DFT results

At the r2SCAN+rVV10 level, a gain peak (mostly the bend of CH bonded to two C and Hf) in the infrared difference spectrum (after less before, reacting groups only, field normal to the surface, 20 cm-1 line width) of the step HfCp(NMe2)3 → Hf(C5H5)(NMe2)2* + NMe2* on clean silicon (100) surface with p(2×2) dimer buckling (cell area 1.2 nm²) (remark: not checked against measurements; the product may have lower forms) shows a ΔIIR gained per cell (equal-height single line) of 5.7 km/mol.